Computed values

1. NbRe4Ta2 (C2/m): optB86b-vdW formation enthalpy -0.16 eV/atom
2. Bi4CoRh3S4 (R3): rSCAN (remark: doubtful: it includes the strain energy of another functional's geometry) formation enthalpy -0.41 eV/atom
3. LaO6Pb2Ta (R-3): MACE-MPA-0 (machine-learned potential) formation enthalpy -2.49 eV/atom
4. FeSc2Ta (Imm2): HSE formation enthalpy 0.20 eV/atom
5. F6KRuTl (F-43m): SOGGA11 (remark: doubtful: it includes the strain energy of another functional's geometry) formation enthalpy -1.85 eV/atom
6. wurtzite InSb (P63mc): r²SCAN formation enthalpy -0.23 eV/atom; vs experimental value: InSb (zincblende, F-43m): formation enthalpy = -30.5 kJ/mol (300 K)
7. AuSbO2 (C2/m): GGA-PBEsol (remark: doubtful) formation enthalpy -0.77 eV/atom
8. Al5Co2Ti (I4/mmm): RPA@r²SCAN formation enthalpy -0.45 eV/atom